DFT results

Task: estimate the DFT-r2SCAN result for orthorhombic Mn-Al compound Mn3Al5 (Cmmm).
Answer: net spin moment 0.0 μB per atom

Q: What does DFT-r2SCAN give for cubic La-Fe-Al compound LaFeAl3 (Pm-3m)?
A: The net spin moment is 0.0 μB per atom.

Q: What does r²SCAN+U+rVV10 give for trigonal ScCrI6 (scandium chromium iodide) (P-31m)?
A: The net spin moment is 0.0 μB per atom.

Q: What does r²SCAN+rVV10 give for rhombohedral Rb4Ce3NpTe8 (rubidium cerium neptunium telluride) (R-3m)?
A: The net spin moment is 0.4 μB per atom.